First-principles data

When rhombohedral Ca2CuPd3 (R-3m) is calculated with HSE06 hybrid DFT, the lowest zone-center optical phonon frequency (negative if imaginary) is 61.09 1/cm.
When tetragonal S2Se3Zn5 (I-4m2) is calculated with DFT (PBEsol), the lowest zone-center optical phonon frequency (negative if imaginary) is 54.70 1/cm, the lattice thermal conductivity (κ_xx + κ_yy + κ_zz)/3 at 300 K is 15.16 W/(m K), the lattice contribution to the thermal conductivity normal to the c axis at 300 K is 16.96 W/(m K) and the mean κ_lat of the monoisotopic crystal at T = 300 K is 15.80 W/(m K).
When monoclinic F2K3N4Rb (Cm) (at 10 GPa) is calculated with r2SCAN meta-GGA, the lowest zone-center optical phonon frequency (negative if imaginary) is 77.13 1/cm.
When orthorhombic C2Ge6PbSi7 (Imm2) (+0.8% uniaxial strain along [001]) is calculated with MACE-MPA-0 (machine-learned potential), the lowest zone-center optical phonon frequency (negative if imaginary) is 35.21 1/cm.
When cubic CuTe4Zn3 (P-43m) is calculated with r2SCAN meta-GGA, the lowest zone-center optical phonon frequency (negative if imaginary) is 59.16 1/cm.
We ran DFT (PBEsol) on hexagonal B2Nb4SnTe (P-6m2) (-1.2% uniaxial strain along [11-20]) and found that its lowest zone-center optical phonon frequency (negative if imaginary) is 87.85 1/cm.
When orthorhombic PtTa (Pmma) (+2% uniaxial strain along [001], other dimensions held) is calculated with EAM (force field) (remark: doubtful: it relaxed to a cell whose proportions differ from the given one's by over 8%), the lowest zone-center optical phonon frequency (negative if imaginary) is -74.50 1/cm.
We ran DFT (PBEsol) on trigonal AuLaP2Zn (P3m1) (on the lattice of LaAuZnAs2) and found that its lowest zone-center optical phonon frequency (negative if imaginary) is 50.66 1/cm.
We ran MACE-MPA-0 (machine-learned potential) on CaSe3 (Aea2) and found that its lowest zone-center optical phonon frequency (negative if imaginary) is -50.09 1/cm.
We ran HSEsol on cubic AgCu4Nb (F-43m) and found that its lowest zone-center optical phonon frequency (negative if imaginary) is 98.74 1/cm.
When ScAuO2 (P63/mmc) (-0.5% biaxial strain in the (0001) plane) is calculated with DFT (PBEsol), the lowest zone-center optical phonon frequency (negative if imaginary) is 46.19 1/cm, the lattice thermal conductivity (κ_xx + κ_yy + κ_zz)/3 at 300 K is 11.97 W/(m K), the lattice contribution to the thermal conductivity normal to the c axis at 300 K is 10.63 W/(m K), the c-axis phonon thermal conductivity κ_ph at T = 300 K is 14.67 W/(m K) and the mean κ_lat of the monoisotopic crystal at T = 300 K is 11.98 W/(m K).
When tetragonal Cd4HgSeTe4 (I-4) (+2.4% uniaxial strain along [110], other dimensions held) is calculated with HSE06 hybrid DFT, the lowest zone-center optical phonon frequency (negative if imaginary) is 34.96 1/cm.